First-principles data

The reaction InMe3 → InMe2* + Me* (InMe3 = trimethylindium) on amorphous Al2O3 with 7.2 OH/nm² (1.11 nm² cell) was studied in r²SCAN+rVV10 (remark: this method missed its lab check on barriers; one patch of a glass that a learned potential made; the slab has a lower form), where its apparent activation energy relative to the separated reactants equals -0.96 eV. a freestanding (001)-oriented ZrO2 thin film 6 cation layers thick, cut from the ferroelectric orthorhombic Pca2_1 phase (polar axis c, with 2 × (OH⁻ added on the positive face and H⁺ added on the negative face) per 27 Å² cell, faces named by its polarization as cut) was studied in PBEsol on r²SCAN+rVV10 geometries (remark: not checked against measurements; the film left that phase as it relaxed, and what it became depends on the search; rough, as the bare film leaves this phase), where its E(products) − E(reactants) per pair of charges put on the faces when the bare slab takes up H2O equals -2.254 eV. Within PBEsol ΔSCF on r²SCAN+rVV10 geometries, an O atom (in C2F3O2; bonded to C, and to Si of the surface) of reacted CF3COOH (split into C2F3O2 (on Si) and H (on N)) on a-Si3N4 with 4.3 NH2 sites and 4.3 NH sites per nm² of surface (coverage 0.86 per nm²) (remark: not checked against measurements; one small patch, and a learned potential made the glass; the surface is metastable, as it has a lower form; other products may be lower) is found to have an O 1s core-level shift with respect to C-bound O in gaseous CF3COOH of -1.74 eV. Within ωB97X-D3(BJ), gaseous TeMe(NCO)⁺ (doublet, cation of: (isocyanato)(methyl)tellurium) is found to have a Hirshfeld atomic charge of Te of 0.79 e, a Hirshfeld charge on the CH₃ ligand of 0.17 e, a Hirshfeld charge on the isocyanato ligand of 0.04 e, a Hirshfeld spin population ρ_spin(Te) of 0.77, a CH3 spin population (Hirshfeld) of 0.05 and a Hirshfeld spin population on the isocyanato ligand of 0.18. the second intermediate in the aqueous cleavage of the Si-N bond of Si(NHSiH3)2(NH2)-NH2 (a cluster model of silicon nitride) by HF with H3O⁺ (3 further explicit waters, etchant at 1 mol/L, its parts already together, associative path; at this point: adduct) was studied in ωB97M-V/SMD//B3LYP-D4, where its Si-N Wiberg bond order (bond to the leaving group) equals 0.46, its net atomic charge of the silicon centre from intrinsic atomic orbitals equals 1.78 e, its intrinsic atomic orbital (IAO) charge of the departing nitrogen equals -0.77 e and its Wiberg bond order of the new Si–F bond equals 0.47. Within transition-state theory on r²SCAN-D4//PBE0-D3(BJ) with Lindemann falloff, the gas-phase reaction Al(CH3CH(CH2)CH3)2(Me-amd) → Al(CH3NC(CH2)NCH3)(CH3CH(CH2)CH3) + CH3CH(CH3)CH3 (Me-amd: N,N'-dimethylacetamidinate) (remark: the same calculation in ωB97M-V missed its lab check on main-group rates) is found to have a log₁₀ of the unimolecular rate constant k_uni (s⁻¹) at 300 °C in 100 Pa of N2 of -9.8. An In atom (bonded to 6 O at 2.14 to 2.27 Å) in non-crystalline In–Ga–Zn oxide with [In]:[Ga]:[Zn] = 2:1:1 (defect-free, quenched sample 6) was studied in HSE06 on r²SCAN geometries (remark: such values missed their lab check, which had only other elements; a learned potential made the glass), where its C_Q(¹¹⁵In) equals 103 MHz. the reaction SiHOC(CH3)(CHC(CH3)(O))* → SiOC(CH3)(CHC(CH3)(O))* + H* on Co/Si-terminated CoSi(100) was studied in optB88-vdW//rev-vdW-DF2 (remark: the same calculation in rev-vdW-DF2 missed its lab check), where its barrier height from the adsorbed reactant to the transition state equals 0.44 eV. C on P's site next to S on P's site in zinc-blende InP (space group F-43m) (charge 0, Cs symmetry, local vibrational mode: the highest of 3, mainly a stretch of In-C) was studied in PBEsol at r²SCAN's lattice, where its harmonic frequency calculated in the 64-atom host supercell with one k-point equals 537 cm-1. wz-Al0.67Sc0.33N alloyed with P at an anion fraction of 2.08% (stress-free, one quasi-random Al32Sc16PN47 cell) was studied in r²SCAN (remark: the same calculation in r2SCAN+rVV10 missed its lab check), where its ε∞ (E ⊥ c) equals 5.05 and its ε∞,∥ equals 5.33. Within r²SCAN on r²SCAN+rVV10 geometries, an S atom (bonded to 2 H, and to Ti of the surface) of intact adsorbed H2S on pristine TiN(100) (coverage 0.86 per nm²) is found to have a ground-state q_Bader(S) of -0.02 e, a S Bader charge (core-hole state, incl. hole charge) of -0.22 e and a screening electrons gained by the adsorbate with the core hole (Bader count, which overstates charge transfer) of 0.91. a Si dangling bond with two Ge back bonds and one Si back bond near the interface between a HfO2/SiO2 stack and Si0.75Ge0.25(001) strained to the Si lattice constant (0.6 Å into the Si0.75Ge0.25 from interface 4, the lower (001) face of Si0.75Ge0.25 against SiO2) was studied in HSE06 (remark: one site in one model), where its total spin magnetic moment (q = +1) equals 0.00 μB, its shortest bond length of the Si atom, to Ge, charge state +1 equals 2.313 Å and its IAO partial charge on Si (charge state +1) equals 0.23 e.